Calculated properties

* ordered Ta$_{1.5}$Nb$_{1.5}$W (space group Imm2), at 8 GPa: PET-OMat-S (machine-learned potential) volume per atom 17.0 Å^3/atom
* ordered Sn$_{0.5}$Si$_{0.25}$Ge$_{0.25}$O$_2$ (space group I$\bar{4}$m2): DFT (PBEsol) (remark: without LO-TO splitting) ω$_{max}$(Γ) 953 cm^-1
* Rh (space group Fm$\bar{3}$m), -1% uniaxial strain along [110]: r2SCAN-L D(E) averaged from about 0.2 eV below to about 0.2 eV above E$_F$ 1.385 states/eV per atom, avg. Fermi velocity v$_F$ 5.814 10⁵ m/s, E(ε) − E(0) 1.950 meV atom⁻¹, uniaxial stress (tension positive) -4.350 GPa
* BaNiS$_3$ (space group P6$_3$/mmc): DFT (PBEsol) lowest q = 0 optical phonon frequency ν$_{opt}$ (minus sign if imaginary) 30.96 cm^-1
* Mg$_2$ZnBN$_3$ (space group P6$_3$/mmc), -2.25% biaxial strain in the (0001) plane: optB88-vdW calculated electronic band gap 1.10 eV
* RhTeBr (space group P3m1): hybrid DFT (HSE06) calculated minimum vertical band gap 2.131 eV, hole effective mass (harmonic mean over directions) 1.098 m_0
* ZnCoC4N4Se4 (space group I-4): DFT (PBEsol) volume per atom 21.1 Å^3/atom
* ordered ZnIn$_{1.5}$Al$_{0.5}$O$_4$ (space group R$\bar{3}$m): DFT (r2SCAN) volume per atom 11.9 Å^3/atom
* WCo$_3$Si$_4$ (space group R3): BLYP D(E) averaged from about 0.2 eV below to about 0.2 eV above E$_F$ 0.756 states/eV per atom
* C$_4$H$_9$NO$_4$Se (space group Pc): HSE06+D3 unit-cell parameter a 7.170 angstrom, unit-cell edge length b 4.886 angstrom, c 12.03 angstrom, calculated density 1.901 g/cc, mean distance to the closest neighbouring atom 1.152 angstrom, angle between the a and c axes of the conventional cell 117.4 °
* MgZrNi$_2$ (space group Fm$\bar{3}$m): AM05 D(E) averaged from about 0.4 eV below to about 0.4 eV above E$_F$ 0.744 states/eV per atom
* TiCo$_2$CuAlGa (space group Pmm2), Pmm2 order with 50% unlike pairs: DFT (PBEsol) volume per atom 12.2 Å^3/atom
* Li$_5$PSe (space group P4/mmm): vdW-DF3-opt2 calculated minimum vertical band gap 2.107 eV
* CH2ClI (space group Pna21), at 4 GPa: r2SCAN+D3(BJ) lowest q = 0 optical phonon frequency ν$_{opt}$ (minus sign if imaginary) 16.54 cm^-1
* CuTaNbSb$_3$ (space group I2$_1$2$_1$2$_1$): hybrid DFT (HSE06) D(E) averaged from about 0.4 eV below to about 0.4 eV above E$_F$ 0.405 states/eV per atom
* Y$_2$ScAlO$_6$ (space group R$\bar{3}$): DFT (LDA) (remark: doubtful: it includes the strain energy of another functional's geometry) formation energy from the elements -3.77 eV per atom